Computed values

Cd$_{6}$TeSe$_{5}$ [P1] was studied in HSE03 (remark: doubtful: it includes the strain energy of another functional's geometry), where its ΔH$_{mix}$ relative to CdTe (P3121) and CdSe (P3121) equals 8.854 meV per atom.